Computed values

1. Ni6Rh5Cu (space group Cmmm): r²SCAN volume 12.2 Å³ per atom
2. LaRuGe2Si (space group I4mm): r²SCAN colour CIELAB (L*) 79, colour CIELAB (a*) 0.00, colour CIELAB (b*) 7, colour CIELAB (C*) 7
3. CaReO4I (space group C2/m): r2SCAN+rVV10 shifted to the HSE06 gap refractive index at 589 nm (at 54° from a) 1.94, refractive index at 589 nm (at 27° from c) 1.95, refractive index at 589 nm (along b) 1.96
4. Ba12FeSi3S20 (space group Pm): r2SCAN+rVV10 electron density of states mass 3.5 m_e, effective density of conduction states at 300 K 1.6e+20 per cm³, distance to the next conduction band of its spin 0.96 eV, hole mass 7.5 m_e, hole density of states mass 4.4 m_e, effective density of valence states at 300 K 2.3e+20 per cm³
5. BaSr2Al6 (space group P6/mmm): r²SCAN bulk modulus 41 GPa
6. CaAg4Al8 (space group I4/mmm): r²SCAN absorption of a small sphere in water (400 to 700 nm) 8.2 μm²/μm³, absorption of a small sphere in water (700 to 1350 nm) 3.2 μm²/μm³
7. Cs2Pd3Se4 (space group Fmmm): r2SCAN+rVV10 electron mass (along a) 0.71 m_e, electron mass (along c) 1.3 m_e, electron mass (along b) 1.5 m_e
8. Sr2Zn3Al (space group Cm): r²SCAN elastic constant (C46) 6.0 GPa
9. K2PbSeS (space group P21/m): r2SCAN+rVV10 electron effective mass 0.51 electron masses
10. Y5Ge3C (space group P63/mcm): r²SCAN field gradient Vzz (Ge) 9.93 ×10²¹ V/m², field gradient's asymmetry (Ge) 0.22, quadrupole coupling size (Ge) 47.1 MHz, highest NQR line (Ge) 7.81 MHz, field gradient Vzz (C) -1.14 ×10²¹ V/m², field gradient's asymmetry (C) 0.00
11. RbAgRhF6 (space group P312): HSE calculated band gap 1.46 eV
12. Ag2BiAlS4 (space group Pmn21): r²SCAN bulk modulus 47 GPa
13. LaIBrF (space group R3m): r2SCAN+rVV10 field gradient Vzz (La) 12.4 ×10²¹ V/m², field gradient's asymmetry (La) 0.00, quadrupole coupling size (La) 61.8 MHz, highest NQR line (La) 13.2 MHz, field gradient Vzz (I) 7.09 ×10²¹ V/m², field gradient's asymmetry (I) 0.00
14. Pt3SnBi2 (space group Cmcm): r²SCAN resistivity times mean free path along worst axis 16.1 ×10⁻¹⁶ Ω m²
15. Sc3Au4Al2 (space group C2/m): r²SCAN elastic constant (C11) 152 GPa, elastic constant (C12) 101 GPa, elastic constant (C13) 81.4 GPa, elastic constant (C22) 221 GPa, elastic constant (C23) 85.6 GPa, elastic constant (C33) 150 GPa
16. MgAgIn (space group P-6m2): r²SCAN nearest neighbours (Ag–In) 2.74 Å, nearest neighbours (Mg–Ag) 3.17 Å